Calculated properties

Within PBEsol, Co2NiPtSi4 [Pmm2] (1 + 1 superlattice) is found to have a Pt–neighbour distance averaged over the 6 closest atoms of 2.447 Å.
Within PBEsol, Co2NiPtGe2Si2 [Pmm2] (1 + 1 superlattice) is found to have a Pt–neighbour distance averaged over the 6 closest atoms of 2.493 Å.